Simulation summary

## amorphous SiO$_{2}$ film surface with an areal OH density of 4.1/nm², reaction [C11H19O2]* + MoCl5 → Cl* + [C11H19O2]MoCl4* at a full inhibitor layer of 2,2,6,6-tetramethyl-3,5-heptanedione (enol) (bound by Hthd + OH* → C11H19O2* + H2O; 1.4 per nm²), less one molecule per cell,, surface cell area 1.45 nm², p = 10 Pa
transition-state theory on HSE06-D3(BJ)//r2SCAN+rVV10 results
remark: not checked against measurements; from a constrained structure, not a true saddle; one patch of a glass that a learned potential made; the final products' energy is unknown; the slab has a lower form; with estimated vibrations
lg(r$_{net}$ / s⁻¹) per site, competing pathways excluded, T = 250 °C: -30.7
lg(r$_{net}$ / s⁻¹) per site, competing pathways excluded, T = 400 °C: -24.0
lg(r$_{net}$ / s⁻¹) per site, competing pathways excluded, T = 550 °C: -19.7